Calculations on an O atom (bonded to 2 Ga and 1 Zn; 3.22 Å from the defect) at interstitial H (charge -1; as H on metal; nearest metals In at 1.8 Å, In at 2.3 Å, Ga at 3.2 Å, Zn at 3.5 Å and Ga at 3.5 Å) in low-density non-crystalline InGaZnO4 (mass density 5.53 g/cm³) with r2SCAN meta-GGA (remark: such values missed their lab check; a learned potential made the glass; usually not the lowest form at this charge) yield a ¹⁷O NMR quadrupolar coupling parameter C_Q of 5.19 MHz and an EFG tensor asymmetry of 0.47.